Simulation summary

formula	space group	case	functional	result	measured
ordered Cd$_{0.25}$Zn$_{0.75}$S	P3m1, no. 156	-	DFT-PBE	lowest q = 0 optical phonon frequency ν$_{opt}$ (minus sign if imaginary) 42.70 cm⁻¹; relative permittivity ε$_r$ (electronic contribution, averaged over directions) 5.973	-
AsBGaSb	R3m, no. 160	-	PET-OMat-S (machine-learned potential)	lowest q = 0 optical phonon frequency ν$_{opt}$ (minus sign if imaginary) 30.54 cm⁻¹	-
zinc-blende ZnS	F-43m	-0.75% uniaxial strain along [111]	DFT-PBEsol	lowest q = 0 optical phonon frequency ν$_{opt}$ (minus sign if imaginary) 281.8 cm⁻¹; relative permittivity ε$_r$ (electronic contribution, averaged over directions) 6.063; orientationally averaged refractive index in the long-wavelength limit 2.462; n$_e$ − n$_o$ -0.010	unstrained ZnS (sphalerite, F-43m): refractive index 2.35 (at 589 nm); unstrained ZnS (wurtzite, P63mc): size of the birefringence 0.004 (single crystal, at 1400 nm); unstrained ZnS (zinc blende, F-43m): electronic permittivity 5.1
ordered Hf$_{0.5}$Zr$_{0.5}$O$_2$	Cmmm, no. 65	-	SevenNet-0 (machine-learned potential)	lowest q = 0 optical phonon frequency ν$_{opt}$ (minus sign if imaginary) 96.10 cm⁻¹	-
ScTaO4	Cmc21	-	SevenNet-0 (machine-learned potential)	lowest q = 0 optical phonon frequency ν$_{opt}$ (minus sign if imaginary) 69.36 cm⁻¹	-
ZrTaSi2	Pmc21	-	PET-MAD-S 1.6 (machine-learned potential)	lowest q = 0 optical phonon frequency ν$_{opt}$ (minus sign if imaginary) 111.0 cm⁻¹	-
ordered TaSi$_{0.5}$Ge$_{0.5}$	Pmm2, no. 25	+1.5% axial strain along [010] at fixed cross-section	DFT-r2SCAN	lowest q = 0 optical phonon frequency ν$_{opt}$ (minus sign if imaginary) 125.8 cm⁻¹	-
WSi2O6	C222	-	DFT-PBEsol	lowest q = 0 optical phonon frequency ν$_{opt}$ (minus sign if imaginary) 60.34 cm⁻¹	-
C$_3$GeSn$_2$	C2/m, no. 12	-	PET-OMAD-S (machine-learned potential)	lowest q = 0 optical phonon frequency ν$_{opt}$ (minus sign if imaginary) 39.18 cm⁻¹	-
ordered TlCl$_{0.5}$Br$_{0.5}$	P4/mmm, no. 123	-	PET-MAD-S 1.6 (machine-learned potential)	lowest q = 0 optical phonon frequency ν$_{opt}$ (minus sign if imaginary) 14.24 cm⁻¹	-
AsHgSe$_2$	R-3m, no. 166	-	DFT-PBE	lowest q = 0 optical phonon frequency ν$_{opt}$ (minus sign if imaginary) 58.29 cm⁻¹	-
PtCuAl$_4$ intermetallic	P4/mmm, no. 123	-	PET-MAD-S 1.6 (machine-learned potential)	lowest q = 0 optical phonon frequency ν$_{opt}$ (minus sign if imaginary) 80.91 cm⁻¹	-
CoAl$_2$ intermetallic	I4/mmm, no. 139	-	DFT-PBEsol	lowest q = 0 optical phonon frequency ν$_{opt}$ (minus sign if imaginary) 232.5 cm⁻¹	-
barium zirconate (BaZrO$_3$)	I4/mcm, no. 140	uniaxial strain ε = -1.5% along [001]	DFT-PBEsol	lowest q = 0 optical phonon frequency ν$_{opt}$ (minus sign if imaginary) -65.41 cm⁻¹	-
TiTaCoAl intermetallic	Pmmm, no. 47	-	PET-OMat-S (machine-learned potential)	lowest q = 0 optical phonon frequency ν$_{opt}$ (minus sign if imaginary) 127.0 cm⁻¹	-
L12 Pt$_3$Sn	Pm-3m, no. 221	P = 7.5 GPa	MACE-MPA-0 (machine-learned potential)	lowest q = 0 optical phonon frequency ν$_{opt}$ (minus sign if imaginary) 92.79 cm⁻¹	-
ordered InBr$_{0.25}$Cl$_{0.25}$I$_{0.5}$	Cm, no. 8	P = 0.5 GPa	DFT-PBEsol	lowest q = 0 optical phonon frequency ν$_{opt}$ (minus sign if imaginary) 23.44 cm⁻¹	-
ZnSiO3	C2/m	+3% uniaxial strain along [010], other dimensions held	DFT-r2SCAN	lowest q = 0 optical phonon frequency ν$_{opt}$ (minus sign if imaginary) 76.57 cm⁻¹	-
zinc blende gallium nitride	-	(110) plane strained biaxially by +1.2%	Tersoff (force field)	lowest q = 0 optical phonon frequency ν$_{opt}$ (minus sign if imaginary) 766.2 cm⁻¹	-
magnesium nickel oxide MgNiO$_2$	R-3m, no. 166	-	rigid-ion Morse (force field)	lowest q = 0 optical phonon frequency ν$_{opt}$ (minus sign if imaginary) 209.6 cm⁻¹	-
lead aluminum tantalum oxide Pb$_2$AlTaO$_6$	Fm-3m, no. 225	-	AM05	lowest q = 0 optical phonon frequency ν$_{opt}$ (minus sign if imaginary) 71.63 cm⁻¹	-
cubic barium chloride	-	uniaxial strain ε = +0.5% along [001]	DFT-PBEsol	lowest q = 0 optical phonon frequency ν$_{opt}$ (minus sign if imaginary) 130.3 cm⁻¹; relative permittivity ε$_r$ (electronic contribution, averaged over directions) 3.027	-
potarite (HgPd)	-	+4.5% biaxial (001) strain at constant perpendicular cell length	DFT-PBE	lowest q = 0 optical phonon frequency ν$_{opt}$ (minus sign if imaginary) 86.03 cm⁻¹	-
GeSi$_3$TiV	C2, no. 5	-	SevenNet-l3i5 (machine-learned potential)	lowest q = 0 optical phonon frequency ν$_{opt}$ (minus sign if imaginary) 125.8 cm⁻¹	-